DFT results

Compound  Space group  Case  Functional  Remark  Result
cation–anion codoped Pca2₁ HfO2 (Y on 6.25% of cation sites, F on 3.12% of anion sites)  -  at zero stress, single quasirandom Hf30Y2O62F2 supercell without domain walls, tensor axes: 1 long axis, 3 along P (P = 0 in fluorite)  LDA  not checked against measurements  piezoelectric strain coefficient d33 -2.5 pm/V; piezoelectric strain coefficient d31 -1.4 pm/V; piezoelectric strain coefficient d32 -1.8 pm/V; piezoelectric strain coefficient d15 -1.7 pm/V; piezoelectric strain coefficient d24 7.4 pm/V; d33,f (clamped film, along c) -3.62 pm/V
β-Si3N4  P63/m  Mg on Si's site next to interstitial H, charge 0, spin 1/2, about Cs symmetry, nucleus: Si with 4 N at 1.73 to 1.74 Å, 3.33 Å from the atom with the most spin, mean of 2 alike  PBEsol on HSE06 geometries  -  Voronoi atomic spin population ρ 0.002 electrons
O-site N dopant in amorphous InGaZnO (In/Ga/Zn = 2/1/3)  -  O site, originally CN = 4 with r(Zn–O) = 1.98, 2.08 Å and r(In–O) = 2.17, 2.22 Å  DD-PBE0  a learned potential made the glass; not checked against measurements, and a related check on crystals missed; one site in one model  ΔE_rxn of O vacancy filling (½N2 reference, charge 0 → -1, EF = EC, negative when favored) -0.06 eV; ΔE_rxn of O vacancy filling (½N2 reference, charge +2 → -1, EF = EC, negative when favored) -0.42 eV
gas-phase dissociative electron attachment e⁻ + BMe2Et → BMe2⁻ + C2H5  -  -  B2GP-PLYP-D3(BJ)//ωB97X-D3(BJ)  not checked against measurements  thermochemical threshold at 0 K 4.20 eV
wz-GaN with a cation-site Sc concentration of 50%  -  (0001) layer biaxially strained by -2%, one Ga24Sc24N48 quasirandom cell, no configurational averaging  r2SCAN+rVV10  -  cell volume divided by the number of cation sites 25.03 Å³; lattice parameter ratio c/a 1.586; mean internal coordinate u 0.3860; (σxx + σyy)/2 with z along the plane normal, tensile positive -4.4 GPa
ZrO2:Y (Pca2₁, 6.25% cation-site substitution, 1.56% of O sites vacant for charge balance)  -  (111) thin film, in-plane biaxial strain -1%, one Zr30Y2O63 quasirandom supercell, homogeneous ferroelectric switching along the polar/spacer layer-exchange path  HSE06 on r2SCAN+rVV10 geometries  not checked against measurements  polarization switching barrier 32.6 meV per formula unit
adatom on Ir(111)  -  reaction IrCl2(CO)* → IrCl2(CO)(g) at the added Ir atom (originally bonded to 3 Ir), periodic surface cell, 1.59 nm² in area  rev-vdW-DF2//r2SCAN+rVV10  not checked against measurements; a state may be metastable  desorption energy of the etching product 3.98 eV
quartz (silicon dioxide)  P3_221  Cr substitutional on Si, charge 0, spin 1, about C2 symmetry, nucleus: O with 1 Si at 1.62 Å and 1 Cr at 1.74 Å, 1.74 Å from the atom with the most spin, mean of 2 alike, the higher in isotropic coupling's size of 2 such  HSE06  -  ¹⁷O isotropic hyperfine coupling constant 1.77 MHz; A_dip(¹⁷O) (A∥ = A_iso + 2A_dip) 3.12 MHz; ¹⁷O CQ -4.39 MHz; η 0.45; Voronoi atomic spin population ρ 0.039 electrons; net p-electron spin within the atom's projector augmented-wave sphere 0.019 electrons
gaseous YCl3(CO)  -  name: carbonyltrichloroyttrium  ωB97X-D3(BJ)  -  ZPE correction 0.274 eV; lowest harmonic vibrational frequency 28 cm⁻¹; highest harmonic frequency ω_max 2324 cm⁻¹
amorphous indium-gallium oxide (1:1 In:Ga)  -  O atom (bonded to 2 In and 1 Ga; 3.35 Å from the defect) at interstitial H (charge +1; as a hydroxyl; nearest metals In at 2.6 Å, In at 2.7 Å, Ga at 2.8 Å, In at 2.8 Å and Ga at 2.9 Å)  LAK on r2SCAN geometries  such values missed their lab check; a learned potential made the glass  ¹⁷O quadrupolar coupling constant C_Q 4.58 MHz
Sc on W's site in free-standing monolayer 2H-WSe2  -  -  HSE06  such sites, shapes and spins missed their lab check  nearest-neighbour Sc–Se distance in charge state +1 2.60 Å; Bader net charge on scandium in charge state +1 1.68 e; nearest-neighbour Sc–Se distance in charge state 0 2.62 Å; Bader net charge on scandium in charge state 0 1.67 e; nearest-neighbour Sc–Se distance in charge state -1 2.61 Å; Bader net charge on scandium in charge state -1 1.66 e
wurtzite GaN with 12.5% Be and 12.5% Hf on the cation sublattice  -  fully relaxed, single Ga36Be6Hf6N48 SQS  r2SCAN+rVV10  not checked against measurements  piezoelectrically stiffened longitudinal sound velocity along the c axis 6.96 km s⁻¹
Cu2YSi2  I4/mmm  -  r²SCAN  not checked against measurements  Cu s-orbital share of the PDOS at EF 1 %; Cu-p fraction of the projected DOS at the Fermi energy 6 %; Cu d contribution to the projected density of states at the Fermi level 16 %
the asymmetric 44.4° grain boundary (1 -11 5)/(-1 -1 1) (Σ21) in L12 Al3Sc  -  -  r²SCAN  not checked against measurements  grain boundary energy (γgb) 1.07 J/m2
amorphous HfO2 with 6.7 OH per nm²  -  reaction O-H* + HfCp2Cl2 → O-Hf(C5H5)Cl2* + CpH (HfCp2Cl2 = dichlorobis(cyclopentadienyl)hafnium) at a full inhibitor layer of (dimethylamino)trimethylsilane (bound by SiMe3(NMe2) + H* → SiC3H9* + C2H7N; 2.5 per nm²), less one molecule per cell,, 1.19 nm² cell, gas at 10 Pa  transition-state theory on optB88-vdW//r2SCAN+rVV10  not checked against measurements; from a constrained structure, not a true saddle; one patch of a glass that a learned potential made; other bonds change too; with estimated vibrations  log10 of the net turnover frequency in s⁻¹ at 150 °C, neglecting competing reactions -17.5; log10 of the net turnover frequency in s⁻¹ at 250 °C, neglecting competing reactions -13.9; log10 of the net turnover frequency in s⁻¹ at 350 °C, neglecting competing reactions -12.0
niobium mononitride  Fm-3m  stretched along [110], otherwise unconstrained  RPBE  the same calculation in r2SCAN missed its lab check; in r2SCAN the structure is unstable, or nearly so, even before it's strained; earlier instabilities weren't tested  ideal tensile strength (first maximum of the true stress) 12.3 GPa
O vacancy with two H inside, in amorphous InGaZnO (cation ratio In:Ga:Zn = 3:1:1)  -  -  r²SCAN  a learned potential made the glass; not checked against measurements; the RPA puts such levels lower in energy  standard deviation among sites of the thermodynamic charge transition level (+2/0) 0.28 eV; standard deviation of the (+2/0) charge transition level over sites, after any downhill hop in each charge state 0.32 eV
single titanium atom on free-standing monolayer 1H-MoS2 with O in place of both S atoms of one column  -  where the adatom comes to rest  r2SCAN+rVV10  -  Bader effective charge of Ti, positive for electron loss 1.44 e; Hirshfeld magnetic moment of Ti 1.14 μB; spin moment of the whole cell (N↑ − N↓) 2 μB; r_min(Ti–O) 1.80 Å; r_min(Ti–S) 2.41 Å; r_min(Ti–Mo) 2.57 Å
gas-phase ligand substitution of TaF5 with SiH3N(CH3)2, giving Ta(N(CH3)2)F4 and releasing SiH3F  -  -  PW6B95-D3(BJ)//ωB97X-D3(BJ)  not checked against measurements  ΔH‡ (298 K, singlet path, vs. separated reactants) -29.6 kJ/mol
0°-aligned MoS2 bilayer undergoing interlayer slip from AbA-BcB to AbA-CaC stacking  -  P = 8 GPa along the layer normal, ABC notation starting at the bottom, uppercase for anion sites  r2SCAN+rVV10  not checked against measurements  formation energy of a shear domain wall within the FK model 1.777 eV/nm; tensile domain wall energy γDW from the Frenkel-Kontorova model 2.902 eV/nm; tensile soliton width (Frenkel-Kontorova model) 3.44 nm
bare monoclinic WO3(001)  -  ordered monolayer of the sulfonic acid C12H26O3S (R-SO3H → RSO3* + H*, R = dodecyl, H* on a surface anion), 3.69 molecules per nm², 2 per cell  rev-vdW-DF2  this kind of calculation missed its lab check; such tilts were far too large; protons moved, so the layer isn't quite the equation's product  mean chain tilt from the substrate normal 48 degrees
second transition state in the aqueous cleavage of the Ge-O bond of Ge(OH)3-OGeH3 (a cluster model of GeO2) by acid hydrolysis with H3O⁺  -  3 further explicit waters, etchant at 1 mol/L, associative path; at this point: Ge-O breaks and 2 H transfers  ωB97M-V/SMD//B3LYP-D4  -  Wiberg bond index of the Ge–O bond to the leaving group 0.35; intrinsic atomic orbital partial charge on the central germanium atom 1.75 e; intrinsic atomic orbital (IAO) charge of the departing oxygen -0.77 e
N on O's site in amorphous Ga2O3  -  mean over sites  r²SCAN  a learned potential made the glass; not checked against measurements, and a related check on crystals missed  ΔE_rxn of O vacancy filling (½N2 reference, charge 0 → -1, EF = EC, negative when favored) -0.68 eV; ΔE_rxn of O vacancy filling (½N2 reference, charge +2 → -1, EF = EC, negative when favored) -1.79 eV
gas-phase dissociation Hf(EtCp)(NMe2)2 → Hf(NMe2)2 + EtCp  -  -  PBE0-D3(BJ)//ωB97X-D3(BJ)  not checked against measurements  bond dissociation energy D_0 4.23 eV